{"formula": "tetragonal AlGaP2", "sg": "P-4m2", "case": "+3% uniaxial strain parallel to [100]", "xc": "DFT-PBEsol", "remark": "doubtful", "static relative permittivity": 11.8}